DFT results

crystal, space group, case, theory, remark, result, experiment
orthorhombic ZnGeN2, Pna21, -, PBE+D3(BJ), -, calculated band-gap energy 1.7 eV, band gap 3.3 eV (orthorhombic)
monoclinic C2 Ge1 Si2 Sn1, "Cm, #8", -, r2SCAN meta-GGA, -, a-axis length 11.43 Å; b lattice parameter 3.481 Å; cell length c 5.036 Å, -
tetragonal Cr1 Fe1 V2(110) surface, "P4/mmm, #123", 8.1 Å thick, DFT (PBE), doubtful, work function 4.7 eV, -
SiGe, Imm2, -, DFT (PBE), -, a-axis length 3.963 Å; b lattice parameter 3.965 Å; cell length c 27.95 Å, -
zinc-blende aluminum nitride(110) surface, -, 18.5 Å thick, DFT-LDA, -, calculated band-gap energy 2.8 eV, "bulk AlN (zinc blende, F-43m): band gap 5.34 eV (indirect)"
orthorhombic As3 Ga2 In1(100) surface, "Imm2, #44", 8.1 Å thick, RPBE, -, IP 4.8 eV, -
ZrSnSSe3, Cm, -, PBE+D3(BJ), -, a-axis length 13.63 Å; b lattice parameter 3.728 Å; cell length c 6.613 Å; density 5.388 g/cm^3; average distance from each atom to its closest neighbor 2.624 Å; lattice parameter β (conventional cell) 118.5 degrees, -
hexagonal As1 K1 Mg1(112̄0) surface, "P6₃mc, #186", 6.7 Å thick, DFT (PBEsol), -, electron affinity 3.0 eV, -
Ta, Im-3m, "(110) surface, 11.7 Å film", DFT (PBE), -, average distance from each atom to its closest neighbor 2.806 Å; film thickness measured between the outermost atomic centers 9.169 Å; minimum nearest-neighbour distance 2.789 Å, -
alpha-LiAlO2, R-3m, "(11-20) surface, 5.6 Å film", r2SCAN meta-GGA, -, calculated band-gap energy 4.2 eV, -
tetragonal Cu1 Ir1, "P4/mmm, #123", -, r2SCAN meta-GGA, doubtful: it includes the strain energy of another functional's geometry, ΔE_mix vs. Fm3̄m Ir and Fm3̄m Cu 273.1 meV/atom, -
orthorhombic Ge1 Si3 Ti4, "Fmmm, #69", "Al_Si center (next to 4 Si and 8 Ti), x_Al = 16.7%", r2SCAN meta-GGA, -, a-axis length 7.423 Å; b lattice parameter 7.649 Å; cell length c 8.428 Å; mean dopant-site bond length (CN = 12) 2.775 Å; ΔV/V (per-atom volumes) 0.741 %, -